Simulation summary

rhombohedral PbAs₂S₄ in R-3m, #166 / r2SCAN+rVV10 / mean electron mass 0.23 m_e
orthorhombic MgCdAs₄ in F222, #22, (1+1) SL / DFT-PBEsol (remark: doubtful) / mean electron mass 0.14 m_e
rhombohedral CsNa₂ScCl₆ in R3, #146 / hybrid DFT (HSE06) (remark: doubtful) / mean electron mass 6.35 m_e
BaSrMgAs2 in Cmc21 / DFT (r2SCAN) / mean electron mass 0.36 m_e